DFT results

Compound, Symmetry, Functional, Result
La-Ru-In compound La3Ru2In2, No. 62, r2SCAN meta-GGA, nearest neighbours (La–Ru) 2.38 Å; nearest neighbours (Ru–In) 2.80 Å; nearest neighbours (La–In) 3.32 Å
CaPtZn2Si (calcium platinum zinc silicide), No. 44, r2SCAN meta-GGA, nearest neighbours (Pt–Si) 2.40 Å; nearest neighbours (Zn–Si) 2.43 Å; nearest neighbours (Ca–Zn) 3.14 Å
Y-Zr-W compound YZrW4, No. 216, r2SCAN meta-GGA, nearest neighbours (W–W) 2.73 Å; nearest neighbours (Y–W) 3.20 Å; nearest neighbours (Zr–W) 3.20 Å
MgCdAsO4F, No. 15, r2SCAN meta-GGA, nearest neighbours (As–O) 1.69 Å; nearest neighbours (Mg–F) 1.93 Å; nearest neighbours (Cd–F) 2.23 Å
Sr-Pt-Al compound Sr2Pt7Al12, No. 174, r2SCAN meta-GGA, nearest neighbours (Pt–Al) 2.50 Å; nearest neighbours (Sr–Pt) 3.23 Å; nearest neighbours (Sr–Al) 3.24 Å
Ca-Zn compound Ca5Zn6, No. 65, r2SCAN meta-GGA, nearest neighbours (Zn–Zn) 2.49 Å; nearest neighbours (Ca–Zn) 3.07 Å
cubic antiperovskite BiCa3N, -, r2SCAN meta-GGA, nearest neighbours (Ca–N) 2.44 Å; nearest neighbours (Ca–Bi) 3.45 Å
PdAg, Fd-3m, r2SCAN meta-GGA, nearest neighbours (Ag–Ag) 2.82 Å; nearest neighbours (Pd–Pd) 2.82 Å